Compound & Space group & Case & Theory & Remark & Result \\
\hline
polar orthorhombic HfO$_{2}$ & #29 & Hf-site Al neighboring an O vacancy defect & HSE & - & E$_{b}$ ((Al$_{\mathrm{Hf}}$–v$_{\mathrm{O}}$)$^{2+}$ from Al$_{\mathrm{Hf}}^{0}$ + v$_{\mathrm{O}}^{2+}$, isolated defects minus complex) 0.87 eV; E$_{b}$ ((Al$_{\mathrm{Hf}}$–v$_{\mathrm{O}}$)$^{+}$ from Al$_{\mathrm{Hf}}^{-}$ + v$_{\mathrm{O}}^{2+}$, isolated defects minus complex) 1.24 eV; E$_{b}$ ((Al$_{\mathrm{Hf}}$–v$_{\mathrm{O}}$)$^{0}$ from Al$_{\mathrm{Hf}}^{-}$ + v$_{\mathrm{O}}^{+}$, isolated defects minus complex) 0.85 eV; E$_{b}$ ((Al$_{\mathrm{Hf}}$–v$_{\mathrm{O}}$)$^{-}$ from Al$_{\mathrm{Hf}}^{-}$ + v$_{\mathrm{O}}^{0}$, isolated defects minus complex) 0.31 eV; E$_{b}$ ((Al$_{\mathrm{Hf}}$–v$_{\mathrm{O}}$)$^{3-}$ from Al$_{\mathrm{Hf}}^{-}$ + v$_{\mathrm{O}}^{2-}$, isolated defects minus complex) -0.27 eV \\
alpha-quartz SiO$_{2}$ & - & Si-site Hf neighboring Si-site Mg & HSE & the host may rearrange around Hf_Si–Mg_Si(0); the host may rearrange around Mg_Si(+1); a lower state of Mg_Si(+1) may be missing & E$_{b}$ (Fermi level at the valence band maximum, isolated defects minus complex) 0.82 eV \\